DFT results

compound & symmetry & theory & formation energy [eV/atom] \\
\hline
Sr4InAu3N4 & I4mm & SevenNet-0 (machine-learned potential) & -0.3 \\